With r²SCAN, we obtain for the Σ11(332)[11̄0] STGB in bcc Fe (remark: r2SCAN probably overstates its magnetism) a closest Fe-Fe contact distance of 2.31 Å.